## Cd7S5Te2 (space group R3m), neutral S vacancy (site 2 of 5), 42-atom cell, from the pure elements
PBE+D3(BJ) results
remark: doubtful: it includes the strain energy of another functional's geometry
formation energy: 2.07 eV

## ordered PtIn1.5Ga0.5 (space group P-4m2, No. 115), neutral V(In) defect (site 2 of 3), 24-atom simulation cell, with respect to the elemental phases
AM05 results
remark: doubtful: it includes the strain energy of another functional's geometry
formation energy: 1.95 eV

## ordered Sn0.2Si0.8C (space group P3m1, No. 156), neutral V(Sn) defect, 40-atom simulation cell, with respect to the elemental phases
RPBE results
remark: doubtful: it includes the strain energy of another functional's geometry
formation energy: 2.74 eV

## silver gold fluoride (AgAuF4) (space group I4/mcm, No. 140), neutral V(Ag) defect, 24-atom simulation cell, with respect to the elemental phases
SevenNet-l3i5 (machine-learned potential) results
formation energy: 1.34 eV